DFT results

We ran PBEsol on HSE06 geometries on the complex formed by Ga-site B and Ga-site Fe (B_{Ga}–Fe_{Ga}) in hexagonal gallium nitride (charge +1, spin 3, about C1 symmetry, nucleus: Ga with 4 N at 1.94 to 1.96 Å, 3.18 Å from the atom with the most spin) (remark: a state with opposed spins is lower; not HSE06's ground state) and found that its ⁶⁹Ga quadrupole coupling constant is 5.91 MHz and its integrated spin magnetization in the atom's Voronoi volume is 0.014 electrons.